{"compound": "monoclinic As2SSe2", "space_group": "Cm, no. 8", "system": "2D form, 1 ML", "method": "HSE06@PBE", "theoretical minimum direct band gap [eV]": 1.664}
{"compound": "θ-aluminum oxide(1 1 0) slab", "system": "slab thickness = 11.4 Å", "method": "PBE0@PBE", "ionization potential (IP) [eV]": 8.21}
{"compound": "orthorhombic SnSi3(0 1 0) slab", "space_group": "Fmm2, no. 42", "system": "d_slab = 4.8 Å, hydrogen termination", "method": "PBEsol", "slab thickness between the outermost non-H nuclei [Å]": 3.500, "shortest distance between non-H atoms [Å]": 2.359}
{"compound": "rhombohedral NaLiNb2O6", "space_group": "R3, no. 146", "method": "PBE0@PBE", "theoretical largest Eg near the Fermi energy [eV]": 5.834, "theoretical HOMO-LUMO energy gap ΔEHL [eV]": 5.834}
{"compound": "LiGaAsI", "space_group": "R3m", "system": "neutral I-on-Li antisite, 28-atom cell, from the pure elements", "method": "PBE", "formation energy E_f [eV]": 1.71}
{"compound": "B1 aluminum nitride", "observed": "bulk modulus = 221 GPa (rock-salt, high-pressure phase, zero-pressure value, energy-dispersive XRD)", "method": "PBE", "bulk modulus [GPa]": 247}
{"compound": "Ga4As3P", "space_group": "Cm", "system": "neutral P-on-As antisite (site 3 of 3), 32-atom cell, from the pure elements", "method": "r²SCAN+D3(BJ)", "remark": "doubtful: it includes the strain energy of another functional's geometry", "formation energy E_f [eV]": -0.10}
{"compound": "TiGeSi", "space_group": "Fdd2", "system": "(100) surface, 3.7 Å film", "method": "PET-OMat-S (machine-learned potential)", "surface formation energy [J/m2]": 1.55}